First-principles data

Within r2SCAN with spin–orbit coupling, CdSiAsP in I2₁2₁2₁ is found to have a undoped carriers of each sign (900 K) of 6.3e+15 per cm³.
Ca3Rh(CN)3 in P63/m was studied in r2SCAN with spin–orbit coupling (remark: The undoped crystal's own electrons and holes change the coefficient by 10 μV/K or more up to 10¹⁸ per cm³ at 600 K and up to 10¹⁹ at 900 K, and the second set's often at heavier doping and lower temperature too. Those values, of which some even have their sign reversed, hang on the gap, and on giving electrons and holes the same relaxation time. r2SCAN usually makes a gap too narrow. HSE06 gives these bands a gap of 1.29 eV), where its undoped carriers of each sign (600 K) equals 1.1e+17 per cm³ and its undoped carriers of each sign (900 K) equals 2.8e+18 per cm³.
Sr3In5 in Cmcm was studied in r2SCAN with spin–orbit coupling (remark: The undoped crystal's own electrons and holes change the coefficient by 10 μV/K or more up to 10²¹ per cm³ at 300 K, up to 10²¹ at 600 K and up to 10²¹ at 900 K, and the second set's often at heavier doping and lower temperature too. Those values hang on the overlap, and on giving electrons and holes the same relaxation time. r2SCAN can close a real gap. HSE06 gives these bands no gap), where its undoped carriers of each sign (300 K) equals 2.2e+21 per cm³, its undoped carriers of each sign (600 K) equals 2.2e+21 per cm³ and its undoped carriers of each sign (900 K) equals 2.2e+21 per cm³.
Within r2SCAN with spin–orbit coupling, KTl in P63/mmc (remark: The undoped crystal's own electrons and holes change the coefficient by 10 μV/K or more up to 10²⁰ per cm³ at 300 K, up to 10²⁰ at 600 K and up to 10²⁰ at 900 K, and the second set's often at heavier doping and lower temperature too. Those values, of which some even have their sign reversed, hang on the overlap, and on giving electrons and holes the same relaxation time. r2SCAN can close a real gap. HSE06 gives these bands no gap) is found to have a undoped carriers of each sign (300 K) of 1.7e+19 per cm³, a undoped carriers of each sign (600 K) of 6e+19 per cm³ and a undoped carriers of each sign (900 K) of 1.4e+20 per cm³.
SiP in R-3m was studied in r2SCAN with spin–orbit coupling (remark: The undoped crystal's own electrons and holes change the coefficient by 10 μV/K or more up to 10¹⁸ per cm³ at 600 K and up to 10¹⁹ at 900 K, and the second set's often at heavier doping and lower temperature too. Those values hang on the gap, and on giving electrons and holes the same relaxation time. r2SCAN usually makes a gap too narrow. HSE06 gives these bands a gap of 1.09 eV), where its undoped carriers of each sign (600 K) equals 8.1e+16 per cm³ and its undoped carriers of each sign (900 K) equals 1.6e+18 per cm³.
Within HSE06 with spin–orbit coupling, CsCl-type PbS is found to have a undoped carriers of each sign (300 K) of 7.4e+20 per cm³, a undoped carriers of each sign (600 K) of 7.8e+20 per cm³ and a undoped carriers of each sign (900 K) of 8.3e+20 per cm³.
Within r2SCAN with spin–orbit coupling, ilmenite TiSnO₃ is found to have a undoped carriers of each sign (900 K) of 1.2e+17 per cm³.
Within r2SCAN with spin–orbit coupling, Ag₂In₂SiS₆ in Cc is found to have a undoped carriers of each sign (900 K) of 8.8e+15 per cm³.
Within HSE06 with spin–orbit coupling, HfRuIrAl in F-43m is found to have a undoped carriers of each sign (300 K) of 2.1e+15 per cm³, a undoped carriers of each sign (600 K) of 6.3e+17 per cm³ and a undoped carriers of each sign (900 K) of 5.6e+18 per cm³.
Within r2SCAN with spin–orbit coupling, GeP₇ in P2₁/c (remark: The undoped crystal's own electrons and holes change the coefficient by 10 μV/K or more up to 10¹⁹ per cm³ at 900 K, and the second set's often at heavier doping and lower temperature too. Those values hang on the gap, and on giving electrons and holes the same relaxation time. r2SCAN usually makes a gap too narrow. HSE06 gives these bands a gap of 1.12 eV) is found to have a undoped carriers of each sign (600 K) of 5.8e+16 per cm³ and a undoped carriers of each sign (900 K) of 1.4e+18 per cm³.
BaGaGeH in P3m1 was studied in r2SCAN with spin–orbit coupling (remark: The undoped crystal's own electrons and holes change the coefficient by 10 μV/K or more up to 10¹⁸ per cm³ at 600 K and up to 10¹⁹ at 900 K, and the second set's often at heavier doping and lower temperature too. Those values, of which some even have their sign reversed, hang on the gap, and on giving electrons and holes the same relaxation time. r2SCAN usually makes a gap too narrow. HSE06 gives these bands a gap of 0.81 eV), where its undoped carriers of each sign (300 K) equals 1e+14 per cm³, its undoped carriers of each sign (600 K) equals 6.8e+16 per cm³ and its undoped carriers of each sign (900 K) equals 1.2e+18 per cm³.
Within r2SCAN with spin–orbit coupling, Sr₂SnS₃ in Immm is found to have a undoped carriers of each sign (900 K) of 6.4e+15 per cm³.